DFT results

TaSiC2 (P-4m2), Zr substituting for Ta, 1 in 8 by PET-OMAD-S (machine-learned potential) => substitution energy -0.50 eV
Sn<sub>5</sub>Se<sub>7</sub> (tin selenide) (C2/m) by LAK (remark: doubtful) => density of states within about 0.4 eV of the Fermi level 0.199 states/eV per atom
Pd<sub>3</sub>Se<sub>4</sub> (palladium selenide) (C2/m) by PET-OMat-S (machine-learned potential) => formation energy -0.29 eV/atom
Rb<sub>2</sub>ZnGeSe<sub>4</sub> (I-42m), lithium dopant on a zinc site, site fraction 1/4 by GGA-PBEsol => substitution energy 0.25 eV
SrRuPF(101) surface (P4/nmm), 14.5 Å thick by GGA-PBEsol => work function 3.99 eV
HfZr<sub>3</sub>Co<sub>4</sub>Ni<sub>4</sub>In<sub>4</sub> (P-43m) by DFT-LDA (remark: doubtful) => volume 14.5 Å³/atom
LiFeMoO<sub>4</sub>Cl (P2<sub>1</sub>/m) by r2SCAN meta-GGA => largest spin moment on one atom 3.474 μB
HfRhNiZn intermetallic (I-4m2) by optB86b-vdW (remark: doubtful: it includes the strain energy of another functional's geometry) => formation energy -0.61 eV/atom